Simulation summary

fcc Ca, P = 2 GPa by DFT (r2SCAN) => electrons' mean free path at 300 K 18.17 nm